## Pd$_3$Zn (P6$_3$/mmc, No. 194), (0001) face, 6.8 Å thick
PBE results
DOS within ~0.2 eV of E$_F$: 1.124 states/eV per atom

## W$_5$Re$_2$ (C2/m, No. 12), (110) face, 12.9 Å thick
PBE results
DOS within ~0.2 eV of E$_F$: 0.860 states/eV per atom

## Co$_3$Cu (I4/mmm, No. 139), (100) face, 5.2 Å thick
revPBE results
DOS within ~0.2 eV of E$_F$: 1.330 states/eV per atom
electron spin polarization in an energy window around E$_F$: -75.76 %
maximum spin magnetic moment on a single atom: 1.803 μB

## Cu, (001) face, 8.9 Å thick
PW91 results
DOS within ~0.2 eV of E$_F$: 0.267 states/eV per atom

## Hf (Fm-3m)
rSCAN results
DOS within ~0.2 eV of E$_F$: 1.321 states/eV per atom
mean carrier speed at the Fermi energy: 4.822 10⁵ m/s

## Ag$_3$Cd (P6$_3$/mmc, No. 194)
WC results
DOS within ~0.2 eV of E$_F$: 0.227 states/eV per atom

## YS, film, in (001) orientation,, ca. 11 Å thick
PBEsol results
DOS within ~0.2 eV of E$_F$: 0.509 states/eV per atom

## Li$_2$AgIn (F$\bar{4}$3m, No. 216), (110) face, 6.9 Å thick
r2SCAN results
DOS within ~0.2 eV of E$_F$: 0.412 states/eV per atom

## Pt2GeSi, (100) film, about 7 Å thick ({110} on the underlying tetragonal axes), with Sn for the outermost Ge
PBEsol results
DOS within ~0.2 eV of E$_F$: 0.340 states/eV per atom

## ordered Ta$_{0.5}$Nb$_{0.5}$N (P$\bar{6}$m2, No. 187), (11$\bar{2}$0) face, 5.8 Å thick
LDA results
DOS within ~0.2 eV of E$_F$: 0.530 states/eV per atom

## VS2 (P-3m1)
LDA results
DOS within ~0.2 eV of E$_F$: 0.688 states/eV per atom
mean carrier speed at the Fermi energy: 3.385 10⁵ m/s

## IrNi$_2$Au (Pmmm, No. 47), (110) face, 8.7 Å thick
PBE results
DOS within ~0.2 eV of E$_F$: 1.475 states/eV per atom
electron spin polarization in an energy window around E$_F$: -22.56 %
maximum spin magnetic moment on a single atom: 0.495 μB

## GaAl2 (Immm), (001) surface, 8.7 Å film
r2SCAN results
DOS within ~0.2 eV of E$_F$: 0.434 states/eV per atom

## TiAl$_4$, film, in (100) orientation,, film thickness ~11 Å, {210}-oriented with respect to the parent cubic axes, Ag in place of the outermost Al
PBE results
DOS within ~0.2 eV of E$_F$: 0.585 states/eV per atom

## rutile IrO$_2$, (100) face, 9.0 Å thick
PBEsol results
DOS within ~0.2 eV of E$_F$: 0.716 states/eV per atom

## Zr (Fm$\bar{3}$m, No. 225), (001) face, 4.5 Å thick
LDA results
DOS within ~0.2 eV of E$_F$: 1.434 states/eV per atom

## SnSi$_4$C$_3$Ge$_2$ (P3m1, No. 156), (11$\bar{2}$0) face, 5.2 Å thick
PBE+D3(BJ) results
DOS within ~0.2 eV of E$_F$: 0.286 states/eV per atom

## Ru2Rh (Cmcm)
PBE results
DOS within ~0.2 eV of E$_F$: 0.830 states/eV per atom

## CuBiOTe (P4/nmm, No. 129), (100) face, 6.0 Å thick
r2SCAN results
remark: doubtful
DOS within ~0.2 eV of E$_F$: 0.144 states/eV per atom

## δ′-NbN, (10$\bar{1}$0) face, 7.7 Å thick
optB88-vdW results
DOS within ~0.2 eV of E$_F$: 0.455 states/eV per atom

## CoNiGeSi (P21), (100) surface, 9.1 Å film
r2SCAN+rVV10 results
DOS within ~0.2 eV of E$_F$: 0.521 states/eV per atom

## TiTaSiGe (Cm, No. 8), (010) face, 5.3 Å thick
PBE results
DOS within ~0.2 eV of E$_F$: 0.830 states/eV per atom

## PbGe$_3$ (P3m1, No. 156), (11$\bar{2}$0) face, 10.5 Å thick
r2SCAN results
DOS within ~0.2 eV of E$_F$: 0.287 states/eV per atom

## LaNiSi (I4$_1$md, No. 109), (110) face, 5.8 Å thick
PBEsol results
DOS within ~0.2 eV of E$_F$: 0.802 states/eV per atom